r2SCAN ΔSCF on HSE06 geometries run on nitrided SiO₂ on the (0001) and (000-1) faces of 4H-SiC, C atom (bonded to 1 H at 1.11 Å and 3 Si at 1.86 to 1.90 Å; bonded to the added H; 1.1 Å into the 4H-SiC from the interface at the C face (000-1) of 4H-SiC) at interstitial H (charge 0; spin moment 1 μB; 2.1 Å into the 4H-SiC from the interface at the C face (000-1) of 4H-SiC) in a stack (remark: atoms' shifts narrowly missed their lab check; one small model of the interface; the mean of any spin-split line) finished: ΔBE(C 1s) vs. the interior average of defect-free 4H-SiC = 0.27 eV
r²SCAN run on BAs (space group #216), gold on the boron sublattice at the B-core 90° Shockley partial dislocation, Burgers vector 1/6⟨112⟩, line along ⟨110⟩, glide plane (111), core structure: glide set, with the double-period reconstruction, one defect per 13.5 Å of line (remark: this method missed its lab check in Si) finished: binding energy to the dislocation in charge state +1 (positive = attractive) = 2.47 eV, binding energy to the dislocation in charge state 0 (positive = attractive) = 2.21 eV
DD-PBE0 on r2SCAN geometries run on an extra Mn atom in organosilicate glass (SiCOH) with one methyl group to each Si, charge +2, Fermi level at mid-gap, mean over cells' lowest sites (remark: not checked against measurements; the glass is a bond-switching model) finished: E_sol (ref. free Mn atom) = -0.95 eV
HSE06 run on ordered Hf₀.₅Zr₀.₅O₂ (space group #7), pair made of a lanthanum-for-zirconium substitution and a titanium-for-hafnium substitution, polar orthorhombic phase, Hf and Zr in alternate (001) planes, charge -2, spin 1/2, about C1 symmetry, nucleus: Zr with 7 O at 2.05 to 2.26 Å, 3.47 Å from the atom with the most spin finished: integrated spin magnetization in the atom's Voronoi volume = 0.000 electrons
r2SCAN molecular dynamics run on monoclinic HfO₂(1̄11), initially bare, with O replaced by 2 Br at 3.1 per nm², recoil ejection of HfBr2 from the surface, kick along the outward normal to the group HfBr2 as a whole with ligands that it shared with its neighbours, which has 4 Hf-O and 3 Br-Hf bonds to the surface and whose Hf lies 2.50 Å below the highest atom, 1.31 nm² cell at 0 K, one trajectory after a recoil of 30.62 eV finished: ΔPE at 13.89 fs = 2.35 eV, ΔPE at 25.18 fs = 4.97 eV, ΔPE at 39.43 fs = 7.76 eV, ΔPE at 54.51 fs = 10.06 eV, ΔPE at 70.46 fs = 12.46 eV, ΔPE at 90.18 fs = 15.21 eV
PBEsol on HSE06 geometries run on monoclinic ZrO₂, pair made of a fluorine-for-oxygen substitution and fluorine at an interstitial site, charge +1, spin 1/2, on the O site with 3 Zr at a mean 2.09 Å, about C1 symmetry, nucleus: F with 1 O at 2.09 Å, 3 Zr at 2.18 to 2.63 Å and 1 F at 2.24 Å, part of the defect, 2.09 Å from the atom with the most spin (remark: in a test radical the isotropic part was over 25% off the all-electron value) finished: ¹⁹F isotropic hfc constant = 157 MHz, anisotropic ¹⁹F hyperfine constant b (A∥ = a + 2b) = 293 MHz
PBEsol on HSE06 geometries run on zinc-blende GaAs (space group F-43m), interstitial W, charge +2, spin 1, about C3v symmetry, nucleus: As with 4 Ga at 2.38 to 2.47 Å, 5.07 Å from the atom with the most spin, mean of 3 alike finished: arsenic-75 quadrupolar coupling constant CQ = 58.1 MHz, integrated spin magnetization in the atom's Voronoi volume = 0.023 electrons
PBEsol ΔSCF on r2SCAN+rVV10 geometries run on clean Si(111)-(2×2) adatom–rest-atom surface, Cl atom (bonded to Si of the surface) of reacted BCl3 (split into BCl2 (on Si) and Cl (on Si)), coverage 0.65 per nm² (remark: its lab check passed, but had no case like this; the real surface's full reconstruction is left out; other products may be lower) finished: Cl 2p3/2 core-level binding energy (CLBE, from the surface's pre-adsorption vacuum level, aligned to one measured peak) = 203.99 eV
r2SCAN+rVV10 run on α-cristobalite SiO₂(101) surface with 4.9 single silanol groups per nm², band of the O-H stretch of weakly hydrogen-bonded OH bonded to Si (3 modes per cell) at the reacting site after the step O-SiMe3* + WF6 → O-WF5* + SiMe3F (earlier: SiMe3(NMe2) binds at O-H and loses NMe2 as HNMe2), 1.6 nm² cell (remark: such values missed their lab check in r2SCAN+rVV10; the product may have lower forms) finished: harmonic freq. (intensity-weighted avg.) = 3753 1/cm, harmonic frequency of the deuterated isotopologue (D replacing H) = 2734 1/cm
r²SCAN run on polar orthorhombic HfO₂ (space group 29) with cation-site Lu at 6.25% and compensating O vacancies on 1.56% of the O sublattice, (001) film at -2% biaxial strain, one quasi-random Hf30Lu2O63 cell, uniform polarization reversal with oxygen crossing the cation planes, through Pbcm (remark: not checked against measurements) finished: energy barrier for polarization reversal = 158.9 meV per formula unit, energy of the switched state referenced to the as-built state, dopants staying on the same sites = 2.2 meV per formula unit, half the switched polarization along c = 67.4 μC/cm²
r2SCAN ΔSCF on r2SCAN+rVV10 geometries run on bare (110) surface of rutile TiO₂, surface Ti atom (bonded to 4 O, and to 2 F of the adsorbate; 1.2 Å below the adsorbate-free surface's top heavy atom; Ti-O 1.78 to 2.08 Å, Ti-adsorbate F 1.98 to 2.06 Å) beside reacted MoF6 (split into F4MoO (with O from the slab, on O and Ti) and 2 × F (on Ti)), coverage 0.87 per nm² (remark: its lab check passed, but had no case like this; other products may be lower; less sure for a transition metal in a compound) finished: ΔEB(Ti 2p3/2) relative to the substrate line = -0.03 eV, initial-state term of ΔEB(Ti 2p3/2) relative to the substrate line = -0.28 eV, final-state contribution to the Ti 2p3/2 core-level shift relative to the substrate peak = 0.25 eV
PBEsol ΔSCF on r2SCAN+rVV10 geometries run on Cu₂O(111) (clean surface), Cl atom (in Cl4Si2; bonded to Si, and to Cu of the surface) of reacted Si2Cl6 (split into Cl4Si2 (on Cu and O) and 2 × Cl (on Cu)), coverage 0.81 per nm² (remark: its lab check passed, but had no case like this; another termination may be more stable; the surface is metastable, as it has a lower form; other products may be lower) finished: Cl 2p3/2 core-level binding energy (CLBE, from the surface's pre-adsorption vacuum level, aligned to one measured peak) = 205.11 eV
DD-PBE0 on HSE06 geometries run on α-Al2O3 (space group R-3c), Hf on Al's site next to Zr on Al's site, charge -1, spin 1/2, about C1 symmetry, nucleus: Hf with 6 O at 2.06 to 2.21 Å, part of the defect, 2.56 Å from the atom with the most spin finished: integrated spin magnetization in the atom's Voronoi volume = 0.270 electrons
LAK ΔSCF on r2SCAN geometries run on a-InGaO (In:Ga = 1:5), Ga atom (with a share of the trapped electrons; neighbours O at 1.93, 1.98 and 1.98 Å; nearest metal In at 2.66 Å; 1.83 Å from the defect) at an O vacancy (charge 0; the missing O was bonded to 1 In and 2 Ga; nearest metals In at 1.8 Å, Ga at 1.8 Å, Ga at 3.0 Å, Ga at 3.1 Å and Ga at 3.5 Å) (remark: not checked against measurements; a learned potential made the glass) finished: Ga 2p core-level binding energy shift relative to the Ga average in the defect-free film = -0.02 eV
HSE06-D3(BJ)//r2SCAN+rVV10 with a ωB97M-V cluster correction run on 4H-SiC(0001) with a single hydrogen atom chemisorbed on each first-layer Si atom, etch step (*C)3Si• + ClF3(g) → (*C)3SiF + ClF2(g) (the dangling bond taking F from ClF3), 0.98 nm² cell (remark: r2SCAN+rVV10 missed its lab check on barriers; a state is metallic, and so sensitive to the k-mesh; a structure isn't fully relaxed; its electronic state is in doubt; no saddle was found; on the hexagonally stacked one of this polytype's two terraces; semilocal DFT tends to lower or remove radicals' barriers) finished: largest forward energy span between any two states of the reaction profile, including desorption = 0.05 eV
HSE06 on r2SCAN geometries run on amorphous oxide with a metal composition of In:Ga:Zn = 2:3:1, Ga atom (bonded to 5 O; 2.97 Å from the defect) at an O vacancy with one H 6.0 Å away (charge -1; as H on metal; the missing O was bonded to 1 In and 2 Ga; the metals nearest to the vacant site are In at 2.0 Å, Zn at 2.3 Å, Ga at 2.5 Å, Ga at 3.0 Å and In at 3.1 Å) (remark: such values missed their lab check; a learned potential made the glass; it may ionize in a larger cell; metals trap two of the electrons, and in HSE06 such forms are almost never as stable as charge +1) finished: ⁷¹Ga C_Q = 11.6 MHz
HSE06 (partly with r2SCAN force constants) + T-matrix and Boltzmann transport run on ZnTe (space group F-43m), Al on Zn's site, charge +1, no free-carrier scattering, 1e20 defects/cm³ (remark: the same calculation in r2SCAN missed its lab check on dopants that give free carriers; the defect's scattering is probably a little low) finished: phonon thermal conductivity at room temperature with mean free paths limited to 20 nm by boundary scattering = 2.70 W m-1 K-1, phonon thermal conductivity at room temperature with mean free paths limited to 100 nm by boundary scattering = 5.69 W m-1 K-1, phonon thermal conductivity at room temperature with mean free paths limited to 1000 nm by boundary scattering = 11.3 W m-1 K-1
r2SCAN+rVV10//rev-vdW-DF2 run on reaction Al(CH3CH(CH2)CH3)(N(CH3)2)* → Al(CH3CH(CH2)CH3)* + N(CH3)2* on Al-terminated D023-ZrAl3(110) (remark: this method puts whole depositions too far uphill) finished: energy of reaction with all species adsorbed separately = -0.03 eV
HISS run on C_O near the a-SiO₂/a-InGaZnO₄ interface, 2.5 Å into the amorphous InGaZnO4 from interface 2 (remark: one site in one model; one charge is only metastable; the glass itself may hold the carrier; includes a wider rearrangement of the stack; an unsure charge correction; its depth differs with its charge; the same calculation in HSE06 missed its lab check) finished: +4/+3 CTL referenced to the VBM of amorphous InGaZnO₄ = 4.19 eV
PBEsol run on Mo atom adsorbed on Al-terminated Al₈Mo₃(201) (C2/m phase), ideal cut, cell with β = 101° (remark: not checked against measurements; its lowest form is Mo on Al's site plus Al adatom; may not be converged with the cell's size; uses lower magnetic states in which it wasn't relaxed; another, rearranged cut of this plane is lower; this ideal face wouldn't be stable in equilibrium) finished: effective formation energy at 300 °C relative to the stoichiometric bulk crystal = 0.66 eV
r2SCAN with spin–orbit coupling run on YPt2Si2 (space group I4/mmm) (remark: not checked against measurements; the lattice has imaginary phonons at 295 K in one or more functionals) finished: AFS (sum of spin-up and spin-down) = 25.1 Å⁻², average Fermi velocity = 5.94 ×10⁵ m/s, electronic density of states at the Fermi energy, N(EF) = 0.514 states/(eV atom)
ωB97X-D3(BJ) run on gaseous MnCp(CO)(SMe2), name: carbonyl(cyclopentadienyl)(dimethyl sulfide)manganese finished: zero-point energy = 4.670 eV
HSE06 on r2SCAN geometries run on a-GaZnO (Ga:Zn = 2:1), O atom (bonded to 2 Ga and 1 Zn; 3.60 Å from the defect) at interstitial H (charge -1; as a hydroxyl; nearest metals Ga at 2.4 Å, Zn at 2.7 Å, Ga at 2.8 Å, Ga at 3.0 Å and Ga at 3.0 Å) (remark: such values missed their lab check; a learned potential made the glass; metals trap two of the electrons) finished: C_Q(¹⁷O) = 5.90 MHz
r²SCAN run on chromium at the coincidence-lattice interface between Mo(110) and the Si-terminated (111) face of cubic 3C-SiC, one solute atom per 0.84 nm², matched at 6:5 surface cells, rotated by 19.5°, SiC strained by 2.3% and 0.2% (remark: not checked against measurements; an idealized interface, with no sites tried inside the SiC) finished: free-surface segregation energy of a solute from a substitutional site in bulk Mo to the Mo fracture surface (negative if bound) = -0.49 eV
ωB97M-V/C-PCM//B3LYP-D4 run on reaction of GeH(SiH₃)₂–OH (model compound for SiGe) with HF and the H₃O⁺ ion that cleaves the Ge–O linkage in water, 3 further explicit waters, etchant at 1 mol/L, its parts already together, associative path (remark: this method missed its lab check; no saddle was found, so a constrained structure stands in for it) finished: Gibbs free energy of TS2 (Ge–O bond cleavage) relative to the separated reactants at 25 °C = 16.7 kJ mol⁻¹
r²SCAN run on a-GaZnO (Ga:Zn = 1:5), O atom (bonded to 4 Zn; 2.89 Å from the defect) at an O vacancy holding one H (charge -1; as H on metal; the missing O was bonded to 4 Zn; nearest metals Zn at 1.9 Å, Zn at 2.0 Å, Zn at 2.1 Å, Zn at 2.2 Å and Zn at 3.4 Å) (remark: such values missed their lab check; a learned potential made the glass; it may ionize in a larger cell; metals trap two of the electrons, and in HSE06 such forms are almost never as stable as charge +1) finished: C_Q(¹⁷O) = 0.67 MHz, quadrupolar asymmetry = 0.26
r²SCAN run on C-doped AlSb (F-43m, 6.25% of Sb sites substituted, 1.1×10²¹ cm⁻³), periodic array of neutral dopants, at the undoped r2SCAN+rVV10 lattice, no spin-orbit coupling (remark: not checked against measurements) finished: Fermi energy below the valence band edge for jellium doping of the pure host to the same hole density = 0.271 eV
transition-state theory with Eckart tunneling on ωB97M-V//ωB97X-D3(BJ) run on reaction of SiCl(CH₃)₃ with CH₃CH₂OH to form Si(CH₃)₃(OCH₂CH₃) and HCl in the gas phase (remark: this method missed its lab check on rates) finished: log₁₀ reaction probability per collision (100 °C, high-pressure limit) = -18.5, log₁₀ reaction probability per collision (200 °C, high-pressure limit) = -15.9, log₁₀ reaction probability per collision (300 °C, high-pressure limit) = -14.2, log₁₀ reaction probability per collision (400 °C, high-pressure limit) = -13.0
harmonic transition-state theory on RPBE//rev-vdW-DF2 run on dissociation of adsorbed SiH₃OCH(CH₃)₂ into adsorbed SiH₂OCH(CH₃)₂ and H on the Si/Ti-terminated Ti₅Si₃(0001) surface (remark: the program warned about an electronic state; the saddle has no imaginary mode on a rigid slab; the barrier may be too low, as DFT didn't follow the whole path; it probably has a faster way to split; the saddle is mainly another motion than the bond's breaking) finished: log10(kf/s⁻¹) at 200 °C = 9.0, log10(kf/s⁻¹) at 300 °C = 9.7, log10(kf/s⁻¹) at 400 °C = 10.2, log10 of the reverse reaction rate per site in s⁻¹ at unit coverages and 300 °C = 1.0
RPBE run on one Al adatom on strained Ag(111) (εxx = εyy = +1.5%) (remark: the same calculation in r2SCAN+rVV10 missed its lab check on metal adatoms) finished: adatom adsorption energy E_ads (gas-phase atom as zero, negative if bound) = -2.055 eV
PBEsol on rescaled r2SCAN geometries run on PtAl2 (space group Fm-3m), free-standing 0.21 nm thick (110) film, 1 atomic layer, 300 K, current along [1-10] (remark: not checked against measurements) finished: ballistic conductance divided by width (Gb/W) = 3.40 G₀/nm, G_ballistic/A = 1.27 ×10¹⁵ S/m², ratio of ballistic conductance per cross-sectional area to that of the bulk = 1.42, conductivity relative to bulk at the same constant relaxation time = 1.35
HSE06 run on layer of SiO₂ on top of Si₃N₄, N atom (bonded to 3 Si at 1.68 to 1.84 Å; 2.4 Å from the defect's centre; 5.3 Å into the amorphous Si3N4 from the interface) at an N dangling bond (backed by two Si) with added H (charge +1; spin moment 1 μB; 6.4 Å into the amorphous Si3N4 from the interface) in a stack (remark: one small model of the interface) finished: IAO partial charge on N in the ground state = -0.94 e